First-principles data

Task: estimate the r²SCAN result for Cs2RbGdCl6 in Fm-3m.
Answer: computed band gap 4.58 eV

Q: What does r²SCAN+rVV10 give for La2PdSe4 in P21/c?
A: The formation energy is -1.78 eV per atom.

Task: estimate the r²SCAN result for Zr2Ag in I4/mmm.
Answer: shear modulus 42 GPa and Young's modulus 112 GPa

Q: What does GGA-PBE give for Pd6Tl2B in Fm-3m?
A: The formation energy is -0.29 eV per atom.

Q: What does r²SCAN+U give for Na4Fe3O7 in C2?
A: The formation energy is -1.51 eV per atom.

Q: What does r²SCAN give for SrCa2TeO6 in P21/c (without spin polarization)?
A: The density is 4.69 g/cm³ and the cohesive energy is 5.09 eV/atom.

Task: estimate the GGA-PBE result for Yb4Bi3 in I-43d.
Answer: net magnetic moment 0.00 μB per atom

Task: estimate the GGA-PBE result for PuMg2Si2 in I4/mmm.
Answer: largest atomic moment 5.16 μB, magnetisation 0.00 T, size of the spin polarisation at Fermi level 0.0 % and lead of parallel spins over the best other order -9 meV per magnetic atom

Task: estimate the r²SCAN result for Rb5TlO4 in Cmc21.
Answer: volume 24.7 Å³ per atom

Task: estimate the HSE result for ordered K0.5Na0.5AlS2 in P21.
Answer: computed band gap 4.73 eV

Task: estimate the r²SCAN result for NiPd3Zn in P4/nmm (remark: the magnetic order is undecided).
Answer: net magnetic moment 0.21 μB per atom

Task: estimate the r²SCAN+rVV10 result for RhTe in P63/mmc.
Answer: formation energy -0.35 eV per atom

Task: estimate the r²SCAN result for Pd5Bi2 in C2/m.
Answer: formation energy -0.26 eV per atom

Task: estimate the r²SCAN result for lanthanum diarsenide (LaAs2) in P-1.
Answer: formation energy -1.20 eV per atom

Q: What does the RPA on formation and cohesion (on PBEsol's orbitals) give for RbLiCrO4 in P31c?
A: The cohesive energy by the RPA is 4.28 eV per atom and the formation energy by the RPA is -2.06 eV per atom.

Q: What does r²SCAN+U give for lead manganite (PbMnO3) in Pnma?
A: The net magnetic moment is 0.60 μB per atom.

Task: estimate the r²SCAN result for NaLu2RuO6 in P21/c.
Answer: largest atomic moment 1.58 μB, magnetisation 0.00 T and lead of parallel spins over the best other order -14 meV per magnetic atom

Q: What does r²SCAN give for GdNiBC in P4/nmm?
A: The density is 8.05 g/cm³, the energy above competing phases is -34 meV/atom, the cohesive energy is 6.16 eV/atom and the states at Fermi level is 0.19 per eV per atom.

Task: estimate the r²SCAN result for MgIO4(IO3) in C2.
Answer: net magnetic moment 0.00 μB per atom

Task: estimate the BEEF-vdW against the same mixture result for ordered FeSe1.5S0.5 in Pm (compare: mixture).
Answer: energy in BEEF-vdW above the mixture of its competing phases 20 meV per atom

Q: What does r²SCAN give for NbMn6Ge6 in P6/mmm (remark: the magnetic order is undecided)?
A: The net magnetic moment is 0.00 μB per atom.

Q: What does r²SCAN+U give for LiFeSi2O6 in P21/c (element: Li)?
A: The mean binding energy of the Li is 5.18 eV per atom, the mean voltage for removing all the Li is 5.18 V, the swelling with the Li, against the emptied crystal is 4.3 %, the energy above rivals with all the Li removed is 153 meV per atom and the mean voltage of taking out all its Li is 5.18 V.

Q: What does r²SCAN give for NiMnI2 in R3m?
A: The formation energy is -0.32 eV per atom.

Q: What does r²SCAN give for U2Pt5In4 in P-3m1?
A: The formation energy is -0.70 eV per atom.